DFT results

HgBe₄SSe₄ (space group R3m) by TPSS => volume 18.9 Å³ per atom
SnGe₅ (space group P2₁/m), (001) in-plane biaxial strain of +1.5% by DFT (r2SCAN) => volume 25.4 Å³ per atom
Pb₃CdS₄ (space group R3̄m) by PET-OMAD-S (machine-learned potential) => volume 24.1 Å³ per atom
Ruddlesden–Popper Sr₄Ti₃O₁₀, under an applied pressure of 12 GPa by rigid-ion Morse (force field) => volume 12.0 Å³ per atom